1. non-crystalline In-Ga oxide of metal composition In:Ga = 1:1, O atom (bonded to 3 In and 1 Ga; 3.41 Å from the defect) at an O vacancy holding two H (charge +2; as one H on metal and a hydroxyl; the missing O was bonded to 2 In and 2 Ga; nearest metals Ga at 2.0 Å, In at 2.3 Å, Ga at 2.3 Å, In at 3.0 Å and In at 3.3 Å): LAK on r²SCAN geometries (remark: such values missed their lab check; a learned potential made the glass) quadrupole coupling C_Q of ¹⁷O 2.20 MHz